optB88-vdW//rev-vdW-DF2 run on IrH(PF3)3(ads) → Ir(PF3)3(ads) + H(ads) on IrAl(110) with mixed Al/Ir termination (remark: this method puts whole depositions too far uphill) finished: reaction energy with each species adsorbed separately = -0.19 eV
r²SCAN run on amorphous indium gallium oxide with an atomic In:Ga ratio of 1:1, In atom (with a share of the trapped electrons; neighbours O at 2.10, 2.20, 2.23 and 2.45 Å; nearest metal In at 2.93 Å; 1.74 Å from the defect) at an O vacancy holding one H (charge -1; as H on metal; the missing O was bonded to 3 In; nearest metals In at 1.7 Å, In at 1.9 Å, In at 2.4 Å, Ga at 3.4 Å and In at 3.4 Å) (remark: not checked against measurements; a learned potential made the glass; metals trap two of the electrons, and in HSE06 such forms are almost never as stable as charge +1; without the cell's charged background, about 0.2 eV higher per unit of positive charge; with the core hole its sign may differ) finished: initial-state contribution to the In 1s binding energy shift from the average over In atoms in the defect-free film = 0.37 eV, initial-state ΔBE(In 1s) vs. the same atom without the defect = 0.46 eV
ωB97X-D3(BJ) run on gaseous YMe, name: methylyttrium finished: charge on the Y atom from Hirshfeld population analysis (HPA) = 0.30 e, Hirshfeld charge on the CH₃ ligand = -0.30 e
ωB97M-V//ωB97X-D3(BJ) run on dissociative electron ionisation of isolated Mo(CO)4(N2) (products: Mo(CO)3(N2), CO⁺, 2 e⁻) (remark: not checked against measurements) finished: thermochemical threshold Eth(0 K) = 15.69 eV
PBEsol on HSE06 geometries run on α-quartz silica, C_Si, charge +1, spin 1/2, about C1 symmetry, nucleus: Si with 4 O at 1.60 to 1.66 Å, 1.66 Å from the atom with the most spin (remark: the isotropic part lacks core polarization) finished: ²⁹Si Fermi contact term = 38.4 MHz, anisotropic part b of the silicon-29 hyperfine interaction (where A∥ = a + 2b) = -0.89 MHz
HSE06 ΔSCF on r2SCAN+rVV10 geometries run on clean amorphous InGaZnO4 surface, surface Zn atom (bonded to 3 O, and to O of the adsorbate; 1.6 Å below the adsorbate-free surface's top heavy atom) beside intact adsorbed W(CO)6, at a coverage of 0.86/nm² (remark: its lab check passed, but had no case like this; one small patch, and a learned potential made the glass; its calibration, in a metal, may not carry over; a bond of the surface opens) finished: BE(Zn 2p3/2) relative to E_vac of the surface prior to adsorption (single-line experimental calibration) = 1027.60 eV
scalar-relativistic CCSD(T) run on isolated system of one neutral palladium atom and one neutral thallium atom, lowest-lying state found, central collision (b = 0), energy in the centre-of-mass frame (remark: not checked against measurements; lacks spin-orbit coupling, which matters here) finished: turning-point distance for a collision energy of 1 eV = 2.022 Å, turning-point distance for a collision energy of 3 eV = 1.926 Å, turning-point distance for a collision energy of 10 eV = 1.751 Å, turning-point distance for a collision energy of 30 eV = 1.537 Å, turning-point distance for a collision energy of 100 eV = 1.265 Å, turning-point distance for a collision energy of 300 eV = 1.008 Å
ωB97M-V without VV10//ωB97X-D3(BJ) run on gaseous Sb(OMe)2, name: dimethoxoantimony finished: net dipole moment = 0.09 D
r2SCAN-D4//ωB97X-D3(BJ) run on gas-phase EI fragmentation WO2F + e⁻ → [WOF]⁺ + O + 2e⁻ (remark: not checked against measurements) finished: thermochemical threshold Eth(0 K) = 16.10 eV
RPBE run on host Al-O bond close to the interface of an amorphous Al2O3 film on amorphous InGaZnO4, 0.3 Å into the amorphous InGaZnO4 from interface 1, total charge 0, reaction: among the atoms of Al-O + H2, a step that breaks In-O, Zn-O, Zn-O and H-H and forms Zn-O, Zn-H, Zn-O and O-H (remark: one path at one site in one model; not checked against measurements) finished: ΔE = E_final − E_initial = 0.82 eV
HSE run on m-hafnia, Li_i, q = +1 finished: shortest Li–O interatomic distance = 1.80 Å, Li–O distance to the 2nd nearest O atom = 1.86 Å, Li–O distance (3rd nearest O atom) = 2.06 Å, Li–O distance (4th to 5th nearest O atoms) = 2.13 Å, shortest Li–Hf interatomic distance = 2.41 Å, Li–Hf distance to the 2nd nearest Hf atom = 2.57 Å
a collision-limit estimate on ωB97M(2)//PBE0-D3(BJ) run on gas-phase reaction InCl2(OtBu) → InCl(OtBu) + Cl (remark: not checked against measurements) finished: log10 of the upper limit to the high-pressure-limit rate constant (s⁻¹) at 200 °C = -23.3, log10 of the upper limit to the high-pressure-limit rate constant (s⁻¹) at 300 °C = -16.3, log10 of the upper limit to the high-pressure-limit rate constant (s⁻¹) at 400 °C = -11.3
harmonic transition-state theory on optB88-vdW//rev-vdW-DF2 run on CH4(ads) → CH3(ads) + H(ads) on Ru(0001) at an I precoverage of 5.9 nm⁻², A = 1.02 nm² (remark: the same calculation in rev-vdW-DF2 missed its lab check on clean surfaces' barriers) finished: log10 kf(200 °C) in s⁻¹ = 2.2, log10 kf(300 °C) in s⁻¹ = 3.6, log10 kf(400 °C) in s⁻¹ = 4.6, log₁₀(k_−1/s⁻¹), reverse step, per site with θ = 1 for each reacting adsorbate, T = 300 °C = 9.0, log10 of the reactive sticking coefficient at 300 °C, neglecting site blocking by the layer = -6.4
LDA on rescaled PBEsol geometries run on iridium (space group Fm-3m), (553) face, unreconstructed (111) vicinal (remark: not checked against measurements) finished: electron work function = 5.57 eV [experimental value: Ir (fcc, Fm-3m): work function 5.27 eV (298 K)]
r2SCAN ΔSCF on r2SCAN+rVV10 geometries run on clean AlN(10-10), surface Al atom (bonded to 3 N, and to N of the adsorbate; 0.1 Å above the adsorbate-free surface's top heavy atom) beside the adsorbed product of the step SiMe3(NMe2) → SiMe3* + NMe2*, at a coverage of 1.08/nm² (remark: its lab check passed, but had no case like this; the product may have lower forms) finished: ΔEB(Al 2p3/2) relative to the substrate line = 0.36 eV, Al 2p3/2 CLS in the initial-state approximation, relative to the substrate peak = 0.19 eV, relaxation contribution to the Al 2p3/2 chemical shift with respect to the substrate peak = 0.17 eV
rev-vdW-DF2 run on CH3C(CH)NCCH2 on the Si-terminated (111) surface of CoSi2 finished: Bader net charge Q_ads = -2.07 e, work function change upon adsorption at one adsorbate per 1.12 nm² = -0.90 eV, highest unscaled harmonic adsorbate frequency ω_max = 3041 cm-1
rev-vdW-DF2 run on an adlayer of NH2 on Si-terminated TaSi2(10-12), 1.53 nm² cell (remark: the surface itself rearranges) finished: electron work function at a surface coverage of 5.9 nm⁻² = 2.67 eV, mean Bader charge per adsorbate at 5.9 per nm² = -0.75 e, electron work function at a surface coverage of 7.9 nm⁻² = 2.37 eV, mean Bader charge per adsorbate at 7.9 per nm² = -0.77 e, electron work function at a surface coverage of 9.8 nm⁻² = 2.39 eV, mean Bader charge per adsorbate at 9.8 per nm² = -0.76 e
ωB97M-V//ωB97X-D3(BJ) run on the reactant complex of the gas-phase insertion TaBr5 + SiCl2 → Ta(SiBrCl2)Br4, singlet (remark: not checked against measurements) finished: relative enthalpy ΔH at 298 K (isolated reactants taken as zero) = -63.1 kJ/mol
optB88-vdW//r2SCAN+rVV10 run on model of the native oxide film on cobalt, wurtzite CoO(0001) with bridging OH at a surface density of 5.7 nm⁻², reaction HfCl4 → HfCl3* + Cl* at a full inhibitor layer of acetic acid (bound by AcOH + OH* → C2H3O2* + H2O; 5.7 per nm²), less one molecule per cell,, supercell area of 1.40 nm² (remark: not checked against measurements; other bonds change too; this method nearly closes the oxide's gap) finished: reaction energy before product desorption, relative to the separated reactants = -1.65 eV
PBE0-D3(BJ)//ωB97X-D3(BJ) run on gaseous GaHI, name: hydridoiodogallium (remark: not checked against measurements; probably a little low, as the bonds to iodine come out too short) finished: vertical EA = 1.47 eV, anion VDE = 2.45 eV
scalar-relativistic r2SCAN run on an isolated pair of neutral V and Cs atoms, lowest electronic state found, head-on collision, by centre-of-mass energy (remark: not checked against measurements; r2SCAN's free V atom has a configuration that isn't the lowest in CCSD(T)) finished: turning-point distance for a collision energy of 1 eV = 2.190 Å, turning-point distance for a collision energy of 3 eV = 2.001 Å, turning-point distance for a collision energy of 10 eV = 1.724 Å, turning-point distance for a collision energy of 30 eV = 1.447 Å, turning-point distance for a collision energy of 100 eV = 1.138 Å
r2SCAN + T-matrix and Boltzmann transport run on 3C-silicon carbide, H_i, charge -1, defect conc. 1E20 cm-3, w/o free-carrier scattering (remark: this method missed its lab check on dopants that give free carriers; the defect's scattering is probably a little low) finished: mean phonon scattering rate at 2 THz due solely to defect-induced IFC changes = 0.064 ns⁻¹, mean phonon scattering rate at 3 THz due solely to defect-induced IFC changes = 0.36 ns⁻¹, mean phonon scattering rate at 4 THz due solely to defect-induced IFC changes = 1.4 ns⁻¹, mean phonon scattering rate at 6 THz due solely to defect-induced IFC changes = 25 ns⁻¹, mean phonon scattering rate at 8 THz due solely to defect-induced IFC changes = 130 ns⁻¹, mean phonon scattering rate at 12 THz due solely to defect-induced IFC changes = 45 ns⁻¹
optB88-vdW//rev-vdW-DF2 run on dissociation of adsorbed CH3NH into CH3N* and H* on Si-terminated t-WSi2(112) (tetragonal) (remark: not checked against measurements) finished: reaction energy with each species adsorbed separately = -0.16 eV
B2GP-PLYP-D3(BJ)//ωB97X-D3(BJ) run on gaseous PdO⁺, quartet, cation of: palladium monoxide (remark: the doublet is spin-contaminated, so the true gap may differ much) finished: ΔEel(quartet → doublet) = 0.43 eV